With HSE06 hybrid DFT, we obtain for Li6NBr3 (P21/c) a calculated VBM–CBM gap of 3.48 eV.